First-principles data

## clean Si(100)-p(2×2) with buckled dimers, C atom (bonded to 3 H and N; one of 8 alike) of intact adsorbed Zr(NMe2)4, adsorbate coverage of 0.85 per nm²
PBEsol ΔSCF on r²SCAN+rVV10 geometries results
remark: not checked against measurements
C 1s core-level shift relative to C bonded to 3 H and N in gas-phase Zr(NMe2)4: 0.09 eV

## wurtzite GaN with a V_Ga–O_N pair at the 180° (10-10) domain boundary, m-plane IDB*, defect in the -2 charge state at (0.333, 0.667, 0) + (0.333, 0.667, -0.5), nonpolar parent setting, areal density 1/(99 Å²)
r²SCAN+rVV10 results
remark: not checked against measurements; the defect partly reverses its neighbours; uncorrected for its images' field, which can attract the wall
Eb to the domain wall (positive if attractive): 0.175 eV
absolute energy difference between the two domains: 1.026 eV